First-principles data

CaGe2SiS5 in Cm
functional: HSE06@PBE
calculated band gap: 1.14 eV

In2GaAl2As5 in Imm2, on the lattice of In2GaAl2Sb5
functional: LDA
calculated band gap: 0.00 eV

fcc Sn
functional: LDA
calculated band gap: 0.00 eV
experiment: Sn (α): band gap = 0.0 eV (300 K, direct)

Sr2TiNbS6 in P4/mmm
functional: PBE
calculated band gap: 0.00 eV

RuNi in R-3m, +1.6% biaxial strain in the (0001) plane
functional: LDA
calculated band gap: 0.00 eV

In2GaAs3 in Cc
functional: HSEsol
calculated band gap: 0.27 eV

wurtzite GaN, +0.75% biaxial strain in the (0001) plane
functional: GW (G0W0@PBE)
calculated band gap: 3.02 eV
experiment: unstrained GaN (wurtzite, P63mc): band gap = 3.4 eV (at Γ)

Fe3Ni3C2 in C2, -4.5% uniaxial strain along [001]
functional: r2SCAN
calculated band gap: 0.00 eV

Ga3B2N5 in I-4m2
functional: WC
calculated band gap: 2.88 eV

RuIr2 in Amm2, on the lattice of RuCo2
functional: LDA
calculated band gap: 0.00 eV

Y2InGaO6 in P-6m2, +1% biaxial strain in the (10-10) plane
functional: PBE0@PBE
calculated band gap: 4.56 eV

HfTi3Si4 in Pmn21, -1.5% biaxial strain in the (001) plane
functional: r2SCAN
calculated band gap: 0.00 eV